First-principles data

| Formula | System | Functional | Remark | ⁶⁹Ga nuclear quadrupole coupling eQV_zz/h [MHz] | net unpaired spin inside the atomic Voronoi polyhedron [electrons] |
|---|---|---|---|---|---|
| wurtzite GaN | Ga vacancy next to Ga-site Sn (VGa–SnGa), charge +1, spin 3/2, about Cs symmetry, nucleus: Ga with 4 N at 1.92 to 1.95 Å, 3.91 Å from the atom with the most spin, mean of 2 alike | PBEsol on HSE06 geometries | the ground state is unsure | -13.4 | -0.001 |
| monoclinic Ga2O3 | Ga-site Ir (IrGa), charge +2, spin 1, on the Ga site with 6 O at a mean 2.00 Å, about Cs symmetry, nucleus: Ga with 6 O at 1.90 to 2.21 Å, 3.17 Å from the atom with the most spin, mean of 2 alike | PBEsol on HSE06 geometries | - | 13.2 | 0.007 |